Simulation summary

Within MS-PBEl, an atomically thin sheet of ZrPtSSe₃ (No. 8) (number of layers: 1) is found to have a mean electron effective mass of 0.41 electron masses.